compound & space group & system & functional & result \\
\hline
Mg2Pd3As2 & C2/m, #12 & neutral antisite Pd on the Mg sublattice (Pd(Mg)), 28 atoms/cell & DFT (PBEsol) & near-Fermi-level density of states (DOS, window half-width ≈ 0.4 eV) 0.393 states/eV per atom \\
Sc2Pt5Ge & Pbam, #55 & Au-on-Pt substitution (Au(Pt)) (site 2 of 3), x_Au = 10% & DFT-LDA & near-Fermi-level density of states (DOS, window half-width ≈ 0.4 eV) 0.463 states/eV per atom \\
lithium niobite & P6_3/mmc, #194 & Sb-on-Nb substitution (Sb(Nb)), substituted fraction x = 1/8 & r2SCAN+rVV10 & ΔE_sub 6.74 eV \\
GdOCl & P4/nmm & (100) surface, 7.8 Å film & DFT (PBEsol) & magnetic moment 2.33 Bohr magnetons per atom \\